First-principles data

We ran r2SCAN on ZrBe in No. 221 and found that its atomic volume is 15.8 A^3/atom.